Relaxed structures from a DFT study of Ru at the Σ13 (510)[001] symmetric tilt grain boundary in fcc Cu

They can include metastable forms and reference structures, such as a clean host or a free molecule. Learned potentials proposed many of the starting structures, and made any amorphous part.

A bicrystal and its third vector (Cu203Ru, net moment 1.6 μB), relaxed in r2SCAN:
204
Lattice="10.727 0 0 0 9.1162 0 0 0.0001 24.329" pbc="T T T"
Cu 2.686 0.602 0.001
Cu 6.262 0.6 0.001
Cu 9.837 0.6 0.001
Cu 0.897 4.285 0.001
Cu 4.475 4.285 0.001
Cu 8.05 4.288 0.001
Cu 2.686 6.12 0.001
Cu 6.262 6.125 0.001
Cu 9.837 6.125 0.001
Cu 0.899 7.96 0.001
Cu 4.473 7.96 0.001
Cu 8.05 7.96 0.001
Cu 2.686 2.714 1.158
Cu 6.264 2.713 1.159
Cu 9.835 2.713 1.159
Cu 0.898 0.911 1.521
Cu 4.474 0.911 1.521
Cu 8.05 0.909 1.522
Cu 2.686 8.117 1.773
Cu 6.261 8.119 1.774
Cu 9.838 8.119 1.774
Cu 0.898 6.393 1.905
Cu 4.474 6.393 1.905
Cu 8.05 6.394 1.905
Cu 6.263 4.805 2.249
Cu 9.837 4.805 2.249
Cu 2.686 4.805 2.253
Cu 0.898 3.074 2.752
Cu 4.474 3.074 2.752
Cu 8.05 3.073 2.757
Cu 2.686 1.211 3.16
Cu 6.26 1.212 3.16
Cu 9.839 1.212 3.16
Cu 0.9 8.514 3.494
Cu 4.473 8.514 3.494
Cu 8.05 8.514 3.494
Cu 2.686 6.785 3.819
Cu 6.26 6.784 3.815
Cu 9.839 6.784 3.815
Cu 0.9 5.114 4.119
Cu 4.472 5.114 4.119
Cu 8.05 5.114 4.12
Cu 2.686 3.379 4.462
Cu 6.259 3.38 4.461
Cu 9.84 3.38 4.461
Cu 0.901 1.587 4.838
Cu 4.471 1.587 4.838
Cu 8.05 1.585 4.834
Cu 2.686 8.915 5.226
Cu 6.259 8.914 5.221
Cu 9.84 8.914 5.221
Cu 0.901 7.158 5.602
Cu 4.471 7.158 5.603
Cu 8.05 7.159 5.6
Cu 2.686 5.419 5.94
Cu 6.258 5.421 5.934
Cu 9.841 5.421 5.934
Cu 0.9 3.695 6.24
Cu 4.472 3.695 6.24
Cu 8.05 3.692 6.233
Cu 2.686 1.959 6.573
Cu 6.26 1.956 6.563
Cu 9.839 1.956 6.563
Cu 0.901 0.202 6.943
Cu 4.472 0.202 6.943
Cu 8.05 0.2 6.938
Cu 2.686 7.523 7.339
Cu 6.258 7.528 7.324
Cu 9.842 7.528 7.324
Cu 0.905 5.733 7.719
Cu 4.468 5.733 7.719
Cu 8.05 5.732 7.699
Cu 2.686 4.001 8.065
Cu 6.258 3.999 8.053
Cu 9.842 3.999 8.053
Cu 8.05 2.33 8.347
Cu 0.899 2.333 8.355
Cu 4.474 2.333 8.355
Cu 2.686 0.602 8.68
Cu 6.263 0.602 8.664
Cu 9.837 0.602 8.664
Cu 0.899 7.906 9.005
Cu 4.473 7.906 9.005
Cu 8.05 7.898 8.995
Cu 6.268 6.042 9.405
Cu 9.832 6.042 9.405
Cu 2.686 6.029 9.453
Cu 0.896 4.308 9.949
Cu 4.477 4.308 9.949
Cu 8.05 4.308 9.914
Cu 2.686 2.722 10.278
Cu 6.267 2.713 10.259
Cu 9.832 2.713 10.259
Cu 0.895 0.99 10.389
Cu 4.477 0.99 10.389
Cu 8.05 0.988 10.385
Cu 6.27 8.207 10.634
Cu 9.829 8.207 10.634
Cu 2.686 8.201 10.656
Cu 0.87 6.424 11.006
Cu 4.503 6.424 11.006
Cu 8.05 6.397 11.007
Cu 2.686 1.143 12.166
Cu 6.276 1.144 12.166
Cu 9.824 1.144 12.166
Cu 0.874 2.946 12.165
Cu 4.499 2.946 12.165
Cu 8.05 2.983 12.165
Cu 6.262 4.816 12.166
Cu 9.837 4.816 12.167
Ru 2.686 4.854 12.165
Cu 0.887 8.524 12.166
Cu 4.486 8.524 12.166
Cu 8.05 8.504 12.166
Cu 0.87 6.424 13.325
Cu 4.503 6.424 13.325
Cu 8.05 6.397 13.324
Cu 2.686 8.201 13.675
Cu 6.27 8.207 13.697
Cu 9.829 8.207 13.697
Cu 0.895 0.99 13.942
Cu 4.477 0.99 13.942
Cu 8.05 0.988 13.946
Cu 2.686 2.722 14.053
Cu 6.267 2.713 14.072
Cu 9.832 2.713 14.072
Cu 0.896 4.308 14.382
Cu 4.476 4.308 14.382
Cu 8.05 4.308 14.417
Cu 2.686 6.029 14.878
Cu 6.267 6.042 14.926
Cu 9.832 6.042 14.926
Cu 0.899 7.906 15.327
Cu 4.473 7.906 15.327
Cu 8.05 7.898 15.336
Cu 2.686 0.602 15.651
Cu 6.263 0.602 15.667
Cu 9.837 0.602 15.667
Cu 0.899 2.333 15.976
Cu 4.474 2.333 15.976
Cu 8.05 2.33 15.984
Cu 2.686 4.002 16.266
Cu 6.258 3.999 16.278
Cu 9.842 3.999 16.278
Cu 0.905 5.733 16.612
Cu 4.468 5.733 16.612
Cu 8.05 5.732 16.632
Cu 2.686 7.524 16.992
Cu 6.258 7.528 17.007
Cu 9.842 7.528 17.007
Cu 0.901 0.202 17.388
Cu 4.472 0.202 17.388
Cu 8.05 0.201 17.393
Cu 2.686 1.959 17.758
Cu 6.26 1.956 17.768
Cu 9.839 1.956 17.768
Cu 0.9 3.695 18.091
Cu 4.472 3.695 18.091
Cu 8.05 3.692 18.098
Cu 2.686 5.42 18.391
Cu 6.258 5.421 18.397
Cu 9.841 5.421 18.397
Cu 0.901 7.158 18.729
Cu 4.471 7.158 18.729
Cu 8.05 7.159 18.731
Cu 2.686 8.915 19.105
Cu 6.259 8.914 19.11
Cu 9.84 8.914 19.11
Cu 0.901 1.587 19.493
Cu 4.471 1.587 19.493
Cu 8.05 1.585 19.497
Cu 2.686 3.379 19.869
Cu 6.259 3.38 19.87
Cu 9.84 3.38 19.87
Cu 0.9 5.114 20.212
Cu 4.472 5.114 20.212
Cu 8.05 5.114 20.211
Cu 2.686 6.786 20.511
Cu 6.26 6.784 20.516
Cu 9.839 6.784 20.516
Cu 0.9 8.514 20.837
Cu 4.473 8.514 20.837
Cu 8.05 8.514 20.837
Cu 2.686 1.211 21.171
Cu 6.26 1.212 21.171
Cu 9.839 1.212 21.171
Cu 0.898 3.075 21.579
Cu 4.474 3.075 21.579
Cu 8.05 3.073 21.574
Cu 2.686 4.806 22.078
Cu 6.263 4.805 22.082
Cu 9.837 4.805 22.082
Cu 0.898 6.393 22.426
Cu 4.474 6.393 22.426
Cu 8.05 6.394 22.426
Cu 2.686 8.118 22.558
Cu 6.261 8.119 22.557
Cu 9.838 8.119 22.557
Cu 0.898 0.911 22.81
Cu 4.474 0.911 22.81
Cu 8.05 0.909 22.809
Cu 2.686 2.714 23.172
Cu 6.264 2.713 23.172
Cu 9.835 2.713 23.172

A bicrystal and its third vector (Cu67Ru, net moment 1.7 μB), relaxed in r2SCAN:
68
Lattice="3.5757 0 0 0 9.1162 0 -0.0002 0 24.3059" pbc="T T T"
Cu 2.685 0.604 0.001
Cu 0.897 4.291 0.006
Cu 2.685 6.125 0
Cu 0.897 7.962 0
Cu 2.684 2.717 1.159
Cu 0.896 0.914 1.52
Cu 2.684 8.12 1.772
Cu 0.896 6.396 1.904
Cu 2.684 4.809 2.25
Cu 0.896 3.078 2.751
Cu 2.684 1.213 3.156
Cu 0.896 8.516 3.491
Cu 2.684 6.787 3.816
Cu 0.896 5.116 4.118
Cu 2.684 3.383 4.457
Cu 0.896 1.591 4.83
Cu 2.684 8.917 5.219
Cu 0.896 7.158 5.598
Cu 2.684 5.422 5.936
Cu 0.896 3.699 6.234
Cu 2.684 1.962 6.558
Cu 0.896 0.204 6.93
Cu 2.684 7.523 7.326
Cu 0.896 5.733 7.713
Cu 2.684 4.003 8.056
Cu 0.896 2.338 8.342
Cu 2.684 0.607 8.655
Cu 0.897 7.909 8.986
Cu 2.685 6.031 9.43
Cu 0.897 4.309 9.953
Cu 2.685 2.716 10.258
Cu 0.897 0.987 10.369
Cu 2.685 8.212 10.626
Cu 0.897 6.443 10.994
Cu 2.685 1.137 12.154
Cu 0.897 2.922 12.154
Ru 2.685 4.833 12.154
Cu 0.897 8.532 12.154
Cu 0.898 6.443 13.314
Cu 2.685 8.212 13.681
Cu 0.897 0.987 13.939
Cu 2.685 2.715 14.05
Cu 0.898 4.309 14.354
Cu 2.685 6.031 14.878
Cu 0.897 7.909 15.322
Cu 2.685 0.608 15.653
Cu 0.897 2.338 15.966
Cu 2.685 4.003 16.252
Cu 0.897 5.733 16.594
Cu 2.685 7.523 16.982
Cu 0.897 0.205 17.378
Cu 2.685 1.962 17.75
Cu 0.897 3.699 18.073
Cu 2.685 5.422 18.372
Cu 0.897 7.159 18.71
Cu 2.685 8.918 19.089
Cu 0.897 1.592 19.478
Cu 2.685 3.383 19.85
Cu 0.897 5.116 20.189
Cu 2.685 6.787 20.491
Cu 0.897 8.517 20.816
Cu 2.684 1.214 21.152
Cu 0.897 3.078 21.557
Cu 2.684 4.809 22.057
Cu 0.897 6.397 22.404
Cu 2.684 8.12 22.535
Cu 0.896 0.915 22.788
Cu 2.684 2.719 23.15
